Calculated properties

bare monoclinic ZrO2(-111), surface Zr atom (bonded to 6 O and H, and to Si of the adsorbate; 1.3 Å below the adsorbate-free surface's top heavy atom) beside reacted Si2H6 (split into SiH3 (on O) and SiH3 (on Zr)), coverage 0.75 per nm²; r²SCAN on r²SCAN+rVV10 geometries (remark: other products may be lower; less sure, as electrons probably drifted into a level that the hole pulls down); Bader charge of Zr (with the core hole, counting its charge): 2.61 e